{"compound": "a Ga dangling bond (backed by three N) with Ge in place of the Ga near the interface of SiO2 on the polar faces of Al0.25Ga0.75N", "system": "0.5 Å into the Al0.25Ga0.75N from interface 1, the metal face, (0001), of Al0.25Ga0.75N against SiO2", "method": "HISS", "remark": "one site in one model; the defect moves or rebonds away from this site; includes a wider rearrangement of the stack; the same calculation in HSE06 missed its lab check", "(+2/+1) charge transition level above the VBM of Al0.25Ga0.75N [eV]": 2.33}
{"compound": "(101)-oriented alpha-cristobalite SiO2 with a silanol number of 4.9 OH/nm2 (all single silanols)", "system": "reaction O-Sn(NMe2)3* + H2O2 → O-Sn(NMe2)2(OOH)* + HNMe2 (co-reactant's ligand exchange; following O-H* + Sn(NMe2)4 → O-Sn(NMe2)3* + HNMe2; the grafted Sn is bonded to one O of the surface), cell area 1.63 nm²", "method": "r²SCAN+rVV10", "E_HOMO (slab, vs. vacuum, before reaction) [eV]": -5.10, "vacuum-aligned lowest empty level of the slab before the surface reaction [eV]": -1.63, "change in the slab's outward dipole per supercell on going from the initial surface to the saddle point [e Å]": 0.31}